DFT results

| crystal | system | functional | remark | result |
|---|---|---|---|---|
| N dangling bond (backed by three Al) near the interface of Al2O3 on Al0.25Ga0.75N(0001) | 1.1 Å into the Al0.25Ga0.75N from interface 2, the N face, (000-1), of Al0.25Ga0.75N against Al2O3, total charge +1, reaction: among the atoms of N-H + H on an anion, a step that breaks N-H, Al-O and O-H and forms N-H and O-H | DFT (r2SCAN) | one path at one site in one model; not checked against measurements | energy of the initial state relative to the neutral dangling bond alone, H2 in the gas and a hole at the valence edge of Al0.25Ga0.75N -4.38 eV; energy of the final state relative to the neutral dangling bond alone, H2 in the gas and a hole at the valence edge of Al0.25Ga0.75N -3.45 eV |
| three-Ga-backed N dangling-bond trap near SiO2 on polar-face Al0.25Ga0.75N | 1.0 Å into the Al0.25Ga0.75N from interface 2, the N face, (000-1), of Al0.25Ga0.75N against SiO2, total charge +1, reaction: N-H + H on an anion → bare N + H2 | hybrid DFT (HSE06) | one path at one site in one model; not checked against measurements | energy of the initial state relative to the neutral dangling bond alone, H2 in the gas and a hole at the valence edge of Al0.25Ga0.75N -5.08 eV |
| dangling bond on an N atom bonded to two Ga and one Al, near Si3N4/polar-Al0.25Ga0.75N interfaces | 1.0 Å into the Al0.25Ga0.75N from interface 2, the N face, (000-1), of Al0.25Ga0.75N against Si3N4, total charge +1, reaction: N-H + H on an anion → bare N + H2 | DFT (r2SCAN) | one path at one site in one model; the bonds that change differ from those named; the path dips below its start; a lower spin state wasn't relaxed; not checked against measurements | energy of the initial state relative to the neutral dangling bond alone, H2 in the gas and a hole at the valence edge of Al0.25Ga0.75N -4.59 eV |